DFT results

Task: estimate the DFT (PBE) result for tetragonal Ti2Cd [I4/mmm].
Answer: in-plane ρ_0 × λ (⊥ c) 15.80 10⁻¹⁶ Ω m² and bulk resistivity × MFP, c direction 29.60 10⁻¹⁶ Ω m²